Computed values

MS0 run on La4As3Se (P2/c), neutral As-on-Se antisite defect, 32-atom cell, chemical potentials of the pure elements (remark: doubtful: it includes the strain energy of another functional's geometry) finished: defect formation energy = 1.09 eV
HISS+SOC run on BaGa3(10-11) (P63/mmc), t_film = 14.5 Å (remark: doubtful: this k-mesh is coarse for a metal) finished: work function Φ = 3.60 eV
HISS run on La3NiSn(10-10) (P63/mmc), t_film = 6.4 Å (remark: doubtful: it includes the strain energy of another functional's geometry) finished: surface energy γ = 0.63 J m⁻²
optB88-vdW run on Ag2GeTe3(010) (Imm2), t_film = 13.1 Å (remark: doubtful: it includes the strain energy of another functional's geometry) finished: surface energy γ = 0.33 J m⁻²
r²SCAN run on Co4Ni5(001) (I4/mmm), t_film = 5.2 Å finished: magnetic moment = 1.30 μB/atom
HSE run on ZrPt7Ge2 (I4/mmm) finished: theoretical E_gap = 0.00 eV
r²SCAN run on wurtzite GaAs (P63mc), Hf at the Ga position, dopant: Hf, 4.17% (remark: doubtful) finished: net spin magnetic moment per cell = 0.500 μ_B, highest spin moment of any atom = 0.148 μ_B
HSE run on CaIrO4(010) (P21/c), t_film = 5.1 Å finished: highest spin moment of any atom = 0.389 μ_B
r²SCAN run on CrNi7 (P-6m2) finished: electronic density of states near the Fermi level (within about 0.4 eV) = 1.304 states/eV per atom, spin polarization near the Fermi level = -32.24 %, highest spin moment of any atom = 2.663 μ_B
HSE12 run on MgGa2GeN4(100) (I-42m), t_film = 9.2 Å finished: valence band maximum below the vacuum level = 6.84 eV
GGA-PBEsol run on Na2TlAs (P21/m), neutral native Na interstitial, 32-atom cell, chemical potentials of the pure elements (remark: doubtful: the cells may differ in a second way, such as a distortion that only some of them made, so their differences needn't come from the stated change) finished: defect formation energy = 0.28 eV
r2SCAN+SOC run on V4W5(010) (C2/m), t_film = 4.3 Å (remark: doubtful: it includes the strain energy of another functional's geometry) finished: surface energy γ = 3.24 J m⁻²
r²SCAN run on Zr5NbC5 (C2/m) finished: cell volume per atom = 13.8 Å³/atom
mBEEF run on NbAu(110) (P4/mmm), t_film = 10.0 Å (remark: doubtful: it includes the strain energy of another functional's geometry) finished: surface energy γ = 1.75 J m⁻²
SevenNet-l3i5 (machine-learned potential) run on CsLiCdO2 (C2/m) finished: G_VRH = 16.67 GPa, isotropic Young's modulus in the Voigt–Reuss–Hill (VRH) scheme = 43.77 GPa, Poisson's ratio (Voigt–Reuss–Hill average) = 0.312, polycrystalline P-wave velocity = 3.457 km s⁻¹, polycrystalline shear wave velocity = 1.805 km s⁻¹, Debye temperature (elastic) = 227.5 K
GGA-PBEsol run on Sc5Bi3SbTe (Cm) finished: cell volume per atom = 25.4 Å³/atom
GGA-PBEsol run on Mo5Ag (P2/m) (remark: without LO-TO splitting) finished: highest optical phonon frequency at Γ = 250 1/cm
MGGAC run on Ni2Ge (P63/mmc) finished: electronic density of states near the Fermi level (within about 0.4 eV) = 0.537 states/eV per atom
GGA-PBEsol run on Ag2CdSiS4 (I-42m) finished: cell volume per atom = 21.5 Å³/atom
HSE run on InAsS3, Ti at the As position in a sheet, 1/4 substitution (remark: doubtful) finished: CBM depth below vacuum = 4.88 eV
HSE run on BaSn2O3(110) (C2/c), t_film = 5.0 Å finished: average nearest-neighbour interatomic distance = 2.149 Å, film thickness measured between the outermost atomic centers = 3.140 Å, smallest interatomic separation = 2.032 Å
GGA-PBEsol run on RbVBr3, (10-10) film, about 13 Å thick, with K for the outermost Rb finished: CBM depth below vacuum = 2.59 eV
HSE12s run on Sc6GeS5 (C2/m), (010) surface, 11.0 Å film (remark: doubtful: it includes the strain energy of another functional's geometry) finished: surface energy γ = 1.03 J m⁻²
r²SCAN run on Cd2MnHgTe4 (Pmm2), Fe substituting for Mn, 1 in 4 finished: theoretical largest energy gap near the Fermi level = 0.741 eV, theoretical energy of the lowest unoccupied state relative to the highest occupied state = 0.741 eV